Simulation summary

amorphous Si95N5 at 2.368 g/cm³ by r²SCAN with HSE06's shift (remark: a learned potential made the glass; this method failed a lab check: refractive index) => refractive index (633 nm) 4.178